Q: What does the study of adsorption in HSE06+D4 (starting from r2SCAN's structures) give for the (100) surface plane of copper iron disulfide [Pna2₁] (slab: large)?
A: The NH₃ adsorption energy (HSE06+D4) is -1.50 eV.